First-principles data

r²SCAN run on trigonal YSc3Ni8 (P3m1) finished: Y-site Vzz = -0.33 ×10²¹ V/m², yttrium electric field gradient (EFG) asymmetry parameter = 0.00
r2SCAN+rVV10 shifted to the HSE06 gap run on monoclinic C8H4N2 (P21/c) finished: refractive index extrapolated to infinite wavelength = 1.86, high-frequency relative permittivity = 3.48, n(589 nm) = 1.94, long-wavelength refractive-index anisotropy = 0.476, 589 nm birefringence = 0.549, Abbe number = 15